Computed values

amorphous InGaZnO4 of low density (5.24 g/cm³), Ga atom (neighbours O at 1.88, 1.89, 1.90 and 2.04 Å; nearest metal Zn at 3.01 Å; 1.94 Å from the defect) at an O vacancy (charge +1; the missing O was bonded to 1 In, 2 Ga and 1 Zn; nearest metals Ga at 1.8 Å, Ga at 1.9 Å, In at 2.7 Å, Zn at 2.9 Å and Zn at 3.7 Å) / r2SCAN (remark: not checked against measurements; a learned potential made the glass; this method's Ga and In couplings were 30 to 70% too small in two measured radicals; the isotropic part lacks core polarization; this form is never the stable one in HSE06) / isotropic ⁶⁹Ga hyperfine coupling: 196 MHz / principal ⁶⁹Ga hyperfine value (smallest in size): 177 MHz / principal ⁶⁹Ga hyperfine value (middle in size): 179 MHz / principal ⁶⁹Ga hyperfine value (largest in size): 231 MHz
non-crystalline In–Ga–Zn oxide with [In]:[Ga]:[Zn] = 1:3:6, Ga atom (neighbours O at 1.81, 1.82 and 1.82 Å; nearest metal Ga at 2.78 Å; 1.75 Å from the defect) at an O vacancy (charge +1; the missing O was bonded to 2 Ga and 1 Zn; nearest metals Ga at 1.7 Å, Ga at 1.8 Å, Zn at 2.6 Å, Zn at 3.2 Å and Ga at 3.3 Å) / HSE06 on r2SCAN geometries (remark: not checked against measurements; a learned potential made the glass; this method's Ga and In couplings were 30 to 70% too small in two measured radicals; the isotropic part lacks core polarization; this form is never the stable one in HSE06) / isotropic ⁶⁹Ga hyperfine coupling: 724 MHz / principal ⁶⁹Ga hyperfine value (smallest in size): 665 MHz / principal ⁶⁹Ga hyperfine value (middle in size): 665 MHz / principal ⁶⁹Ga hyperfine value (largest in size): 843 MHz
amorphous In-Ga oxide (In:Ga = 2:1), Ga atom (neighbours O at 1.82, 1.86 and 1.96 Å; nearest metal In at 2.84 Å; 2.68 Å from the defect) with the most spin in its sphere at an O vacancy holding one H (charge 0; as H on metal; the missing O was bonded to 2 In and 1 Ga; nearest metals In at 1.9 Å, In at 2.0 Å, Ga at 2.7 Å, In at 3.4 Å and In at 3.6 Å) / r2SCAN (remark: not checked against measurements; a learned potential made the glass; it may ionize in a larger cell; this method's Ga and In couplings were 30 to 70% too small in two measured radicals; the isotropic part lacks core polarization; this form is never the stable one in HSE06) / isotropic ⁶⁹Ga hyperfine coupling: 2197 MHz / principal ⁶⁹Ga hyperfine value (smallest in size): 2120 MHz / principal ⁶⁹Ga hyperfine value (middle in size): 2122 MHz / principal ⁶⁹Ga hyperfine value (largest in size): 2350 MHz
amorphous In-Ga-Zn oxide (In:Ga:Zn = 1:3:2), Ga atom (neighbours O at 1.79, 1.82 and 1.86 Å; nearest metal Ga at 2.72 Å; 1.69 Å from the defect) at an O vacancy holding one H (charge 0; as H on metal; the missing O was bonded to 3 Ga; nearest metals Ga at 1.7 Å, Ga at 2.0 Å, Ga at 2.1 Å, Ga at 3.4 Å and Ga at 3.6 Å) / LAK on r2SCAN geometries (remark: not checked against measurements; a learned potential made the glass; the isotropic part lacks core polarization; this form is never the stable one in HSE06) / isotropic ⁶⁹Ga hyperfine coupling: 768 MHz / principal ⁶⁹Ga hyperfine value (smallest in size): 714 MHz / principal ⁶⁹Ga hyperfine value (middle in size): 717 MHz / principal ⁶⁹Ga hyperfine value (largest in size): 872 MHz
amorphous In-Ga oxide (In:Ga = 1:1), Ga atom (neighbours O at 1.81, 1.81 and 1.83 Å; nearest metal Ga at 3.04 Å; 1.98 Å from the defect) with the most spin in its sphere at an O vacancy (charge +1; the missing O was bonded to 2 In and 1 Ga; nearest metals Ga at 2.0 Å, In at 2.1 Å, In at 2.2 Å, Ga at 3.7 Å and In at 3.7 Å) / LAK on r2SCAN geometries (remark: not checked against measurements; a learned potential made the glass; the isotropic part lacks core polarization; this form is never the stable one in HSE06) / isotropic ⁶⁹Ga hyperfine coupling: 723 MHz / principal ⁶⁹Ga hyperfine value (smallest in size): 682 MHz / principal ⁶⁹Ga hyperfine value (middle in size): 684 MHz / principal ⁶⁹Ga hyperfine value (largest in size): 803 MHz
Ga-Zn-O in the amorphous phase (Ga:Zn at. ratio 1:5), Ga atom (neighbours O at 1.82, 1.83 and 1.91 Å; nearest metal Zn at 2.52 Å; 4.7 Å from the defect) with the most spin in its sphere at an O vacancy holding one H (charge 0; as H on metal; the missing O was bonded to 1 Ga and 3 Zn; nearest metals Ga at 1.7 Å, Zn at 2.2 Å, Zn at 2.3 Å, Zn at 2.7 Å and Zn at 3.3 Å) / r2SCAN (remark: not checked against measurements; a learned potential made the glass; it may ionize in a larger cell; this method's Ga and In couplings were 30 to 70% too small in two measured radicals; the isotropic part lacks core polarization; this form is never the stable one in HSE06) / isotropic ⁶⁹Ga hyperfine coupling: 1673 MHz / principal ⁶⁹Ga hyperfine value (smallest in size): 1603 MHz / principal ⁶⁹Ga hyperfine value (middle in size): 1606 MHz / principal ⁶⁹Ga hyperfine value (largest in size): 1809 MHz
amorphous In-Ga-Zn oxide (In:Ga:Zn = 1:1:4), Ga atom (neighbours O at 1.85, 1.86 and 1.87 Å; nearest metal Zn at 2.90 Å; 1.76 Å from the defect) with the most spin in its sphere at an O vacancy holding one H (charge 0; as H on metal; the missing O was bonded to 1 Ga and 2 Zn; nearest metals Ga at 1.8 Å, Zn at 1.9 Å, Zn at 2.1 Å, Zn at 3.2 Å and Zn at 3.2 Å) / LAK on r2SCAN geometries (remark: not checked against measurements; a learned potential made the glass; the isotropic part lacks core polarization; this form is never the stable one in HSE06) / isotropic ⁶⁹Ga hyperfine coupling: 2006 MHz / principal ⁶⁹Ga hyperfine value (smallest in size): 1929 MHz / principal ⁶⁹Ga hyperfine value (middle in size): 1931 MHz / principal ⁶⁹Ga hyperfine value (largest in size): 2159 MHz
Ga-Zn-O in the amorphous phase (Ga:Zn at. ratio 5:1), Ga atom (neighbours O at 1.83, 1.92 and 1.96 Å; H at 2.19 Å; nearest metal Ga at 2.87 Å; 1.34 Å from the defect) with the most spin in its sphere at an O vacancy holding one H (charge 0; as H on metal; the missing O was bonded to 3 Ga; nearest metals Ga at 1.3 Å, Ga at 1.7 Å, Ga at 2.8 Å, Ga at 3.3 Å and Ga at 3.5 Å) / r2SCAN (remark: not checked against measurements; a learned potential made the glass; this method's Ga and In couplings were 30 to 70% too small in two measured radicals; the isotropic part lacks core polarization; this form is never the stable one in HSE06) / isotropic ⁶⁹Ga hyperfine coupling: 1740 MHz / principal ⁶⁹Ga hyperfine value (smallest in size): 1689 MHz / principal ⁶⁹Ga hyperfine value (middle in size): 1695 MHz / principal ⁶⁹Ga hyperfine value (largest in size): 1837 MHz
In-Ga-O in the amorphous phase (In:Ga at. ratio 1:2), Ga atom (neighbours O at 1.92, 1.96, 1.98, 2.00, 2.00 and 2.05 Å; nearest metal Ga at 2.86 Å; 4.53 Å from the defect) at an O vacancy (charge +1; the missing O was bonded to 2 In and 1 Ga; nearest metals Ga at 1.9 Å, In at 2.1 Å, In at 2.7 Å, Ga at 3.5 Å and Ga at 3.5 Å) / HSE06 on r2SCAN geometries (remark: not checked against measurements; a learned potential made the glass; this method's Ga and In couplings were 30 to 70% too small in two measured radicals; the isotropic part lacks core polarization; this form is never the stable one in HSE06) / isotropic ⁶⁹Ga hyperfine coupling: 27.8 MHz / principal ⁶⁹Ga hyperfine value (smallest in size): 26.8 MHz / principal ⁶⁹Ga hyperfine value (middle in size): 26.9 MHz / principal ⁶⁹Ga hyperfine value (largest in size): 29.6 MHz
amorphous Ga2O3, Ga atom (neighbours O at 1.84, 1.90 and 1.94 Å; H at 1.69 Å; nearest metal Ga at 2.82 Å; 1.66 Å from the defect) at an O vacancy holding one H (charge 0; as H on metal; the missing O was bonded to 3 Ga; nearest metals Ga at 1.7 Å, Ga at 2.0 Å, Ga at 2.2 Å, Ga at 3.0 Å and Ga at 3.4 Å) / LAK on r2SCAN geometries (remark: not checked against measurements; a learned potential made the glass; the isotropic part lacks core polarization; this form is never the stable one in HSE06) / isotropic ⁶⁹Ga hyperfine coupling: 808 MHz / principal ⁶⁹Ga hyperfine value (smallest in size): 762 MHz / principal ⁶⁹Ga hyperfine value (middle in size): 775 MHz / principal ⁶⁹Ga hyperfine value (largest in size): 888 MHz
non-crystalline In–Ga–Zn oxide with [In]:[Ga]:[Zn] = 1:4:1, Ga atom (neighbours O at 1.90, 1.92, 1.94 and 2.07 Å; nearest metal Ga at 2.84 Å; 1.86 Å from the defect) with the most spin in its sphere at an O vacancy (charge +1; the missing O was bonded to 3 In and 1 Ga; nearest metals Ga at 1.9 Å, In at 2.3 Å, In at 2.6 Å, In at 2.6 Å and Ga at 3.2 Å) / LAK on r2SCAN geometries (remark: not checked against measurements; a learned potential made the glass; the isotropic part lacks core polarization; this form is never the stable one in HSE06) / isotropic ⁶⁹Ga hyperfine coupling: 1471 MHz / principal ⁶⁹Ga hyperfine value (smallest in size): 1425 MHz / principal ⁶⁹Ga hyperfine value (middle in size): 1429 MHz / principal ⁶⁹Ga hyperfine value (largest in size): 1560 MHz
amorphous In-Ga-Zn oxide (In:Ga:Zn = 1:2:1), metal with the most spin at an O vacancy holding one H (charge 0; with one electron trapped on metals) / r2SCAN (remark: not checked against measurements; a learned potential made the glass; this method's Ga and In couplings were 30 to 70% too small in two measured radicals; the isotropic part lacks core polarization; such forms are almost never the stable ones; some sites may ionize in a larger cell) / isotropic ⁶⁹Ga hyperfine coupling (highest of 5 sites where that is Ga): 2507 MHz / scatter (1σ) of the isotropic ⁶⁹Ga hyperfine coupling (over 5 sites where that is Ga): 566 MHz